Computed values

crystal  symmetry  functional  volume [A^3/atom]
Rb2U3IrO12  R-3m  DFT (r2SCAN)  17.9